r2SCAN+rVV10 predicts that orthorhombic LaTiO3 [Pnma] has a largest atomic magnetic moment of 0.54 μB, a saturation magnetic polarisation J_s of 0.00 T, an absolute spin polarisation at the Fermi level of 0.00 % and an energy of the lowest non-ferromagnetic order relative to the ferromagnetic state of -14 meV per magnetic atom. As measured, it has an ordered moment of 0.45 μB (for Ti, 10 K, G-type antiferromagnet, powder neutron diffraction). As measured, LaTiO3 (phase not stated) has a saturation moment per atom of 0.0014 μB (4.2 K, weak ferromagnet).